DFT results

Formula & Functional & Remark & log10 k_des(200 °C) in s⁻¹ & log10 k_des(300 °C) in s⁻¹ & log10 k_des(400 °C) in s⁻¹ \\
\hline
CH3NH2 adsorbate on Rh(111) & detailed balance with unit sticking on optB88-vdW//rev-vdW-DF2 & the same calculation in rev-vdW-DF2 missed its lab check on binding energies & 3.0 & 5.3 & 6.9 \\
CH2CHCHCCH2 adsorbate on Mo(111) & detailed balance with unit sticking on rev-vdW-DF2 & this method missed its lab check on binding energies & -20.0 & -13.2 & -8.5 \\